Simulation summary

## bare W(110) surface, reaction AlEt3 → C6H14Al* + H* (by C-H scission; AlEt3 = triethylaluminium) at a full inhibitor layer of butanethiol (bound by BuSH → C4H9S* + ½ H2; 6.1 per nm²), 1.48 nm² cell, gas at 10 Pa
transition-state theory on r2SCAN+rVV10 results
remark: not checked against measurements; from a constrained structure, not a true saddle; the final products' energy is unknown; with estimated vibrations
log10 of the net rate per site in s⁻¹, ignoring competing reactions (150 °C): -40.0
log10 of the net rate per site in s⁻¹, ignoring competing reactions (250 °C): -33.0
log10 of the net rate per site in s⁻¹, ignoring competing reactions (350 °C): -28.2

## clean TiN(100) surface, reaction MoCl5 → MoCl4* + Cl* at a full inhibitor layer of butanoic acid (bound by nPrCOOH → C4H7O2* + ½ H2; 5.6 per nm²), 1.78 nm² cell
r2SCAN+rVV10 results
remark: an unconfirmed saddle
Bader charge of the reacting Ti atom at the transition state: 2.05 e
Bader charge of the reacting Mo atom at the transition state: 1.79 e
Bader charge of the reacting Cl atom at the transition state: -0.67 e

## amorphous HfO2 with 6.7 OH per 100 Å² of surface, reaction HfCl4 → HfCl3* + Cl* at a full inhibitor layer of isopropanol (bound by iPrOH + OH* → C3H7O* + H2O; 5.0 per nm²), 1.19 nm² cell
HSE06-D3(BJ)//r2SCAN+rVV10 results
remark: not checked against measurements; includes a rearrangement of the surface; one patch of a glass that a learned potential made; other bonds change too
reaction energy (from the separated reactants to the adsorbed products): -0.90 eV

## bare Cu(111) surface, reaction HfCp(NMe2)3 → C11H22HfN3* + H* (by C-H scission; HfCp(NMe2)3 = (cyclopentadienyl)tris(dimethylamido)hafnium) at a full inhibitor layer of thiophene (bound by thiophene → C4H3S* + ½ H2; 4.7 per nm²), 1.48 nm² cell
rev-vdW-DF2//r2SCAN+rVV10 results
remark: not checked against measurements
transition-state energy (relative to the separated reactants): 1.52 eV
activation barrier (from the adsorbed state): 2.08 eV
shift of the transition-state energy by the inhibitor (inhibited less uninhibited surface, each at its best site): 1.87 eV

## hydroxylated monoclinic ZrO2(-111), with 4.5 bridging OH per nm², carrying the product of Mo(PhEt)2 → Mo(PhEt)* + PhEt, H2 adsorbed, 1.33 nm² cell
ωB97M-V//r2SCAN+rVV10 results
remark: not checked against measurements; the precursor's own reaction is doubtful
molecular adsorption energy (negative if bound): -0.21 eV

## bare Mo(110) surface, (cyclopentadienyl)indium adsorbed on a full inhibitor layer of (dimethylamino)trimethylsilane (bound by SiMe3(NMe2) → SiC5H14N* + ½ H2; 2.0 per nm²), 1.54 nm² cell
r2SCAN+rVV10 results
remark: it binds more strongly between the inhibitors
shortest distance from the molecule's C to an inhibitor's H: 2.73 Å
height of the precursor's In above the undisturbed layer's top heavy atom: 2.9 Å
net Bader charge of the adsorbed molecule: 0.01 e

## α-cristobalite SiO2(101) at a coverage of 4.9 Cl nm⁻², reaction Cl* + Hf(MeCp)2Me(OMe) → Me* + Hf(MeCp)2Cl(OMe) (Hf(MeCp)2Me(OMe) = methoxo(methyl)bis(methylcyclopentadienyl)hafnium), 1.63 nm² cell, gas at 10 Pa
transition-state theory on r2SCAN+rVV10 results
remark: this method missed its lab check on sticking probabilities; a higher saddle may lie on the way; with estimated vibrations
log10 of the net rate per site in s⁻¹, ignoring competing reactions (150 °C): -12.0
log10 of the net rate per site in s⁻¹, ignoring competing reactions (250 °C): -10.7
log10 of the net rate per site in s⁻¹, ignoring competing reactions (350 °C): -9.7
log10 of the net rate per site in s⁻¹, ignoring competing reactions (450 °C): -9.1

## O-Ru(dmpd)*-decorated amorphous Ta2O5 (4.7 OH per nm²), made by O-H* + Ru(dmpd)2 → O-Ru(dmpd)* + Hdmpd, reaction Ru(dmpd)* + H2 → RuH* + Hdmpd, 1.27 nm² cell, gas at 10 Pa
transition-state theory on optB88-vdW//r2SCAN+rVV10 results
remark: not checked against measurements; one patch of a glass that a learned potential made; the precursor's own reaction is doubtful; the reference surface relaxed to a lower form; the slab has a lower form
Arrhenius activation energy of desorption of the gaseous product (250 °C): 3.07 eV
log10 of the rate constant of desorption of the gaseous product in s⁻¹ (250 °C): -9.4